Compound	Symmetry	Theory	ΔHf [eV atom⁻¹]
trigonal PtSe4Sn	P3m1	r2SCAN+D3(BJ)	-0.43